First-principles data

[r²SCAN] Ti₃NbC₂N₂ [Pmm2]: volume per atom = 10.5 Å^3/atom
[r²SCAN] MnCuGa [P63/mmc] (remark: doubtful): lowest zone-center optical phonon frequency (negative if imaginary) = 83.56 cm-1